Computed values

SiH (space group P-3m1, No. 164), freestanding sheet, 2-layer
functional: PBEsol+D3
ionization potential: 5.05 eV